1. alpha-Al2O3 (space group R-3c), Na on Al's site, charge -1, spin 1/2, about C1 symmetry, nucleus: Al with 6 O at 1.84 to 2.01 Å, 1.87 Å from the atom with the most spin: hybrid DFT (HSE06) (remark: the isotropic part lacks core polarization) smallest-magnitude principal component of A(²⁷Al) -14.7 MHz, intermediate-magnitude principal value of the ²⁷Al hyperfine tensor -17.7 MHz, ²⁷Al principal hyperfine constant A_ii (largest in magnitude) -18.0 MHz
2. wurtzite AlN, sodium incorporated on the aluminum sublattice, charge +1, spin 3/2, about C3v symmetry, nucleus: Al with 4 N at 1.86 to 1.90 Å, 3.22 Å from the atom with the most spin, mean of 3 alike: hybrid DFT (HSE06) (remark: the isotropic part lacks core polarization) smallest-magnitude principal component of A(²⁷Al) -3.29 MHz, intermediate-magnitude principal value of the ²⁷Al hyperfine tensor -3.79 MHz, ²⁷Al principal hyperfine constant A_ii (largest in magnitude) -4.09 MHz